Task: estimate the ωB97X-D3(BJ) result for gaseous MoCl5(NiPr2) (name: pentachloro(diisopropylamido)molybdenum).
Answer: minimum Mo–Cl distance between central atom and ligand 2.249 Å, longest Mo–Cl distance from the central atom to a ligand 2.309 Å, Mo–N distance 2.219 Å, smallest Cl–Mo–Cl bond angle 89 degrees, widest Cl–Mo–Cl angle 177 degrees and smallest ∠(Cl–Mo–N) 80 degrees